First-principles data

Al2 As5 In6 P1 Sb2 [Imm2] was studied in HSE06 (remark: doubtful: it includes the strain energy of another functional's geometry), where its alloy formation enthalpy from the Amm2 parent compounds In₃AlP₃Sb and In₃AlAs₃Sb equals 1.148 meV/atom.